DFT results

| compound | symmetry | method | result |
|---|---|---|---|
| TiAg4Zn5 | P4/mmm | DFT-r2SCAN | volume magnetization μ0M 0.076 T; degree of spin polarisation at the Fermi energy 8 % |
| NaCa2MoF8 | Cmmm | r2SCAN+U | volume magnetization μ0M 0.19 T |
| Sr2CaNi9 | R-3m | DFT-r2SCAN | volume magnetization μ0M 0.21 T; degree of spin polarisation at the Fermi energy -54 % |
| francium gadolinium copper sulfide (FrGdCuS3) | No. 63 | r2SCAN+rVV10 | volume magnetization μ0M 0.43 T; degree of spin polarisation at the Fermi energy 100 % |
| C14H9CuNO5 | P21 | r2SCAN+rVV10 | volume magnetization μ0M 0.041 T |
| MgMnCu4Al2 | P4/mmm | DFT-r2SCAN | volume magnetization μ0M 0.42 T; degree of spin polarisation at the Fermi energy -7 % |
| EuGe3I8 | No. 156 | r2SCAN+rVV10 | volume magnetization μ0M 0.18 T |
| sodium magnesium rhodium fluoride (Na2MgRhF8) | No. 65 | DFT-r2SCAN | volume magnetization μ0M 0.074 T |
| MnGe2F6 | No. 15 | r2SCAN+U | volume magnetization μ0M 0.43 T |
| K2PaBr6 | P21/c | r2SCAN+rVV10 | volume magnetization μ0M 0.037 T |
| titanium manganese boride (Ti3Mn5B2) | No. 127 | DFT-r2SCAN | volume magnetization μ0M 0.82 T; degree of spin polarisation at the Fermi energy -39 % |
| thallium ruthenium fluoride (Tl6RuF12) | No. 2 | DFT-r2SCAN | volume magnetization μ0M 0.063 T |